Computed values

Calculations on H_O in a stack of (010)-oriented m-HfO$_2$ between (001)-oriented TiN electrodes with an O excess of 3.7 nm⁻² (d = 2.0 Å from the electrode's outermost plane, interface 1, 2 Hf + 1 Ti coordination, 9.4×10¹³ cm^-2) with LAK (remark: one site in one model) yield a number of electrons donated to the metal gate by the defect, Bader partitioning of 0.54 and a Bader charge on H of -0.69 e.